Computed values

* tetragonal NiRh2Sc (P4/mmm), substitutional iridium impurity at the rhodium site (Ir_Rh), site fraction 1/16: PET-OMat-S (machine-learned potential) substitutional energy -0.04 eV
* cubic CoNb3 (Pm-3n), substitutional rhodium impurity at the cobalt site (Rh_Co), site fraction 1/8: GGA-PBEsol substitutional energy -0.85 eV
* tetragonal Al2Co4NbTi (P-4m2), substitutional zirconium impurity at the titanium site (Zr_Ti), site fraction 1/4: r²SCAN substitutional energy 0.52 eV
* Pb3SnSe2Te2 (R3m), I substituting for Te (next to 6 Pb), 1 in 8: GGA-PBEsol substitutional energy -0.07 eV
* CdZn7Te8 (P3m1), In substituting for Zn (site 5 of 7), 1 in 21: r2SCAN+D3(BJ) (remark: doubtful: it includes the strain energy of another functional's geometry) substitutional energy 1.29 eV
* cubic AgBC4N4 (silver tetracyanoborate) (P-43m), substitutional aluminum impurity at the nitrogen site (Al_N), site fraction 1/16: LDA (remark: doubtful: it includes the strain energy of another functional's geometry) substitutional energy 4.62 eV
* FeAl3Si2 (Pbcn), Co substituting for Fe, 1 in 4: GGA-PBEsol substitutional energy -0.03 eV
* B-tantalum pentoxide, substitutional sodium impurity at the tantalum site (Na_Ta), site fraction 1/8: HSE06 substitutional energy 13.63 eV
* tetragonal Li3SbS4 (lithium thioantimonate) (I-42m), substitutional phosphorus impurity at the antimony site (P_Sb), site fraction 1/8: MACE-MPA-0 (machine-learned potential) substitutional energy -0.45 eV
* β-diniobium carbide (P-31m), substitutional hafnium impurity at the niobium site (Hf_Nb), site fraction 1/18: r2SCAN+rVV10 substitutional energy -0.01 eV
* trigonal Ni2ScP2 (P-3m1), substitutional niobium impurity at the scandium site (Nb_Sc), site fraction 1/6: GGA-PBEsol substitutional energy 0.99 eV
* tetragonal RuTaBaAs2 (I-4m2), substitutional germanium impurity at the arsenic site (Ge_As), site fraction 1/10: HSE06 substitutional energy 0.84 eV
* K5AuP2 (P63/mmc), Rb substituting for K (next to 7 K and 4 P), 1 in 30: PET-MAD-S 1.6 (machine-learned potential) substitutional energy 0.07 eV
* tetragonal Sn7MgO8 (I4mm), substitutional bismuth impurity at the tin site (Bi_Sn) (site 4 of 7), site fraction 1/14: TM (remark: doubtful: it includes the strain energy of another functional's geometry) substitutional energy 0.99 eV
* Cd3ZnS4 (P-4m2), In substituting for Cd (site 2 of 2), 1 in 12: r2SCAN+D3(BJ)+SOC substitutional energy 1.06 eV
* Sn4ZrS10, substitutional chlorine impurity at the sulfur site (Cl_S) (site 2 of 5) in a sheet, site fraction 1/20: r²SCAN substitutional energy -0.62 eV
* monoclinic Sr2LiSiO4F (P21/m), substitutional platinum impurity at the lithium site (Pt_Li), site fraction 1/4: MS0 (remark: doubtful: it includes the strain energy of another functional's geometry) substitutional energy 6.82 eV
* tetragonal BiRhBa2N (P4/mmm), substitutional boron impurity at the nitrogen site (B_N), site fraction 1/6: SOGGA (remark: doubtful: it includes the strain energy of another functional's geometry) substitutional energy 2.67 eV
* hexagonal KV3Sb5 (potassium vanadium antimonide) (P6/mmm), substitutional arsenic impurity at the antimony site (As_Sb) (3-fold site), site fraction 1/15: HSE06 (remark: doubtful: it includes the strain energy of another functional's geometry) substitutional energy -0.38 eV
* hexagonal MoWTe4 (P-6m2), substitutional bromine impurity at the tellurium site (Br_Te) (next to 3 Mo), site fraction 1/16: rev-vdW-DF2 substitutional energy 0.15 eV
* ZrNi4P2 (P42/mnm), Nb substituting for Zr, 1 in 4: PET-MAD-S 1.6 (machine-learned potential) substitutional energy 1.27 eV
* tetragonal Rh4FeZrMg2 (P4/mmm), substitutional indium impurity at the magnesium site (In_Mg) (site 2 of 2), site fraction 1/8: GGA-PBEsol substitutional energy -0.18 eV
* monoclinic Mo2ZrB4 (C2/m), substitutional tungsten impurity at the molybdenum site (W_Mo), site fraction 1/10: rMS-RPBEl (remark: doubtful: it includes the strain energy of another functional's geometry) substitutional energy 0.20 eV
* monoclinic In8SeS7 (Pm), substitutional bromine impurity at the sulfur site (Br_S) (site 1 of 7), site fraction 1/14: GGA-PBEsol (remark: doubtful: it relaxed to a cell whose proportions differ from the given one's by over 8%) substitutional energy 0.51 eV